Computed values

According to DFT (PBEsol), a neutral Zn_Ag center (next to 9 Ag and 3 Au) in intermetallic Au3Ag7Zn in #143 (33-atom supercell, elemental reference states) has a formation energy of -0.30 eV. At the DFT (PBEsol) level, a neutral Mn vacancy in a sheet of MnAsS4 (36-atom cell, from the pure elements) shows a formation energy of 4.72 eV. According to HSE06 hybrid DFT, a neutral V_O center (next to 3 Ge and 1 Mg) in Mg2Ge3O8 in #186 (26-atom supercell, elemental reference states) (remark: doubtful: it includes the strain energy of another functional's geometry) has a formation energy of 5.68 eV. At the r2SCAN meta-GGA level, a neutral V_Pd center in CoPdAs6 (cobalt palladium arsenide) in #12 (32-atom supercell, elemental reference states) shows a formation energy of 2.30 eV. At the r2SCAN meta-GGA level, a neutral V_Sb center in a sheet of TiSbSe4 (36-atom supercell, elemental reference states) shows a formation energy of 1.83 eV. According to HSE06 hybrid DFT, a neutral Se_Ge center (site 1 of 4) in Sn4Ge4SeTe7 in #1 (32-atom supercell, elemental reference states) (remark: doubtful: it includes the strain energy of another functional's geometry) has a formation energy of 1.27 eV. According to revTPSS, a neutral P_In center (site 2 of 2) in Al2In2PAs3 in #156 (32-atom supercell, elemental reference states) (remark: doubtful: it includes the strain energy of another functional's geometry) has a formation energy of 1.77 eV. At the HSE06 hybrid DFT level, a neutral V_Sn center in SnGeSi3 in #12 (30-atom supercell, elemental reference states) (remark: doubtful: it includes the strain energy of another functional's geometry) shows a formation energy of 2.14 eV. At the PET-MAD-S 1.6 (machine-learned potential) level, a neutral V_S center (site 1 of 5) in ZnPb5S5Te in #1 (24-atom supercell, elemental reference states) shows a formation energy of 2.53 eV. According to HSE06 hybrid DFT, a neutral V_Mg center (site 1 of 3) in Mg5Ta3N8 (magnesium tantalum nitride) in #166 (32-atom supercell, elemental reference states) (remark: doubtful: it includes the strain energy of another functional's geometry) has a formation energy of 3.21 eV. According to BEEF-vdW, a neutral H interstitial in MoNiB2 in P21/m (32-atom cell, from the pure elements) (remark: doubtful: it includes the strain energy of another functional's geometry) has a formation energy of 1.39 eV. At the PET-MAD-S 1.6 (machine-learned potential) level, a neutral W vacancy in B2 WMo in Pm-3m (32-atom cell, Mo-rich) shows a formation energy of 2.59 eV. According to DFT (PBEsol), a neutral Ti_Ge center in Ti2VGe2 (titanium vanadium germanide) in #127 (30-atom supercell, elemental reference states) has a formation energy of 2.89 eV. According to optPBE-vdW, a neutral Ta_Zr center in Zr4TaN4 (zirconium tantalum nitride) in #87 (36-atom supercell, elemental reference states) (remark: doubtful: it includes the strain energy of another functional's geometry) has a formation energy of 1.34 eV. At the r2SCAN meta-GGA level, a neutral Ne interstitial in K3YCl6 in R-3 (30-atom cell, from the pure elements) (remark: doubtful: the cell, or its vacuum, may be too small for this result) shows a formation energy of 0.17 eV. At the SCAN+rVV10 level, a neutral V-on-Cr antisite (14-fold site) in V2Cr3 in I4/mmm (25-atom cell, V-rich) (remark: doubtful: it includes the strain energy of another functional's geometry) shows a formation energy of -0.11 eV.